We ran r2SCAN on a neutral Ga interstitial in Ga2Al2AsSb3 in Cm (48-atom cell) and found that its maximum change in position of a host atom is 0.146 angstrom.
When the point defect Ar_i[0] in ordered Ba0.75Ca0.25Te in No. 13 (32-site supercell) is calculated with r2SCAN, the maximum change in position of a host atom is 0.249 angstrom.
We ran r2SCAN on a neutral B vacancy (9-fold site) in Mn5B3 in Fmmm (32-atom cell) and found that its maximum change in position of a host atom is 0.067 angstrom.
When the point defect Ga_Hf[0] (14-fold site) in Ga2CuHf6 in No. 189 (27-site supercell) is calculated with r2SCAN, the maximum change in position of a host atom is 0.130 angstrom.
When the point defect La_i[0] in La3CaTe4 in No. 194 (64-site supercell) is calculated with r2SCAN, the maximum change in position of a host atom is 2.603 angstrom.
We ran r2SCAN on the point defect Ca_i[0] in CuCa2N2 in No. 139 (25-site supercell) and found that its maximum change in position of a host atom is 0.839 angstrom.
We ran r2SCAN on the point defect H_i[0] in Pd7Co in No. 225 (32-site supercell) and found that its maximum change in position of a host atom is 0.053 angstrom.
We ran r2SCAN on the point defect Cl_i[0] in Bi2MnMgS4Cl2 in No. 12 (30-site supercell) (remark: not the ground state) and found that its maximum change in position of a host atom is 0.784 angstrom.
We ran r2SCAN on a neutral N interstitial in MgLaPt in P31m (27-atom cell) and found that its maximum change in position of a host atom is 0.262 angstrom.
We ran r2SCAN on the point defect V_Ge[0] (site 3 of 5) in SnGe5Si8 in No. 160 (42-site supercell) and found that its maximum change in position of a host atom is 2.376 angstrom.
We ran PBEsol on the point defect Sn_i[0] in SnMnAgSe4 in No. 74 (28-site supercell) and found that its maximum change in position of a host atom is 2.143 angstrom.
When the point defect Ca_As[0] in Ca3AsP2 in No. 189 (36-site supercell) is calculated with r2SCAN, the maximum change in position of a host atom is 0.352 angstrom.
When the point defect Zn_i[0] in Zn3Ag9La in No. 2 (26-site supercell) is calculated with r2SCAN, the maximum change in position of a host atom is 0.757 angstrom.
When the point defect H_i[0] in Rh6Hf2C in No. 225 (36-site supercell) is calculated with r2SCAN, the maximum change in position of a host atom is 0.115 angstrom.
When the point defect O_i[0] in ordered Hg0.5Zn0.5Se in No. 115 (32-site supercell) is calculated with HSE06, the maximum change in position of a host atom is 0.573 angstrom.
When a neutral Ba interstitial in Ba6SSe3Te2 in C2/m (36-atom cell) is calculated with r2SCAN, the maximum change in position of a host atom is 0.725 angstrom.
When the point defect Sn_i[0] in SnCdAg2S2Se2 in No. 5 (32-site supercell) is calculated with r2SCAN, the maximum change in position of a host atom is 1.923 angstrom.
We ran r2SCAN on the point defect Ir_i[0] in Ir2Zr2La in No. 139 (25-site supercell) and found that its maximum change in position of a host atom is 0.433 angstrom.
When a neutral La interstitial in La2YPt2 in P4/mbm (30-atom cell) is calculated with r2SCAN, the maximum change in position of a host atom is 0.704 angstrom.
When the point defect O_i[0] in Ta2ScBa3O9 in No. 164 (30-site supercell) is calculated with r2SCAN, the maximum change in position of a host atom is 1.008 angstrom.
We ran PBEsol on a neutral N interstitial in Ba6RhSb2 in P31m (27-atom cell) and found that its maximum change in position of a host atom is 0.687 angstrom.
When the point defect F_i[0] in MoScO4F in No. 12 (28-site supercell) is calculated with HSE06, the maximum change in position of a host atom is 0.460 angstrom.
We ran r2SCAN on the point defect Hf_i[0] in Hf3Si2 in No. 127 (30-site supercell) and found that its maximum change in position of a host atom is 1.182 angstrom.
We ran r2SCAN on the point defect O_i[0] in CdPb2SeTe2 in No. 156 (24-site supercell) and found that its maximum change in position of a host atom is 0.717 angstrom.
We ran r2SCAN on the point defect Li_i[0] in Ti3Cu2O8 in No. 12 (26-site supercell) (remark: not the ground state) and found that its maximum change in position of a host atom is 0.254 angstrom.
We ran r2SCAN on the point defect O_i[0] in HfSr2Te4 in No. 55 (28-site supercell) and found that its maximum change in position of a host atom is 0.826 angstrom.
We ran r2SCAN+rVV10 on the point defect F_i[0] in CuTlSe in No. 129 (24-site supercell) and found that its maximum change in position of a host atom is 0.268 angstrom.
When the point defect Na_i[0] in Bi2RuNaO6 in No. 146 (30-site supercell) is calculated with r2SCAN, the maximum change in position of a host atom is 0.495 angstrom.
We ran r2SCAN+rVV10 on the point defect Bi_i[0] in Ge3Bi2S6 in No. 160 (33-site supercell) and found that its maximum change in position of a host atom is 0.785 angstrom.
We ran r2SCAN on the point defect Pd_i[0] in Ag3Au12Pd in No. 123 (32-site supercell) and found that its maximum change in position of a host atom is 0.994 angstrom.
When the point defect C_i[0] in Sc2LaNO2 in No. 164 (54-site supercell) is calculated with r2SCAN, the maximum change in position of a host atom is 0.670 angstrom.
We ran r2SCAN on the point defect H_i[0] in Ni (27-site supercell) and found that its maximum change in position of a host atom is 0.036 angstrom.